Computed values

r2SCAN+rVV10 run on Mo2 O8 Zr1 (space group C2/m, no. 12), (001) facet, outermost layer O, subsurface Mo, from the bulk band edges finished: IP = 9.05 eV
r2SCAN+rVV10 run on Br1 Cl1 Sn1 (space group Pnma, no. 62), (100) facet, outermost layer Cl, subsurface Sn, from the bulk band edges finished: IP = 6.20 eV
r²SCAN run on Ba2 Cu2 O5 (space group Pna21, no. 33), (100) facet, outermost layer O (out of BaO), subsurface Cu, Ba (out of BaO) and O, from the bulk band edges finished: IP = 4.81 eV
HSE run on LaY3O6 (space group C2), (001) surface, ending in Y over O, from the bulk band edges finished: IP = 5.15 eV